gas-phase reaction GaH2Me → GaH + CH4; transition-state theory on ωB97M-V//PBE0-D3(BJ) (remark: not checked against measurements); log10 of the high-pressure rate constant in s⁻¹ (200 °C): -16.7; log10 of the high-pressure rate constant in s⁻¹ (300 °C): -11.4; log10 of the high-pressure rate constant in s⁻¹ (400 °C): -7.6
gas-phase reaction Y(OMe)3 → YH(OMe)2 + HCHO; transition-state theory on r²SCAN-D4//PBE0-D3(BJ) (remark: not checked against measurements; the saddle lies below the separated products); log10 of the high-pressure rate constant in s⁻¹ (200 °C): -12.0; log10 of the high-pressure rate constant in s⁻¹ (300 °C): -6.6; log10 of the high-pressure rate constant in s⁻¹ (400 °C): -2.9
the gas-phase reaction TaCl4(NMe2) → TaHCl4 + MeN=CH2; transition-state theory on ωB97M-V//PBE0-D3(BJ) (remark: not checked against measurements; the saddle lies below the separated products); log10 of the high-pressure rate constant in s⁻¹ (400 °C): -0.8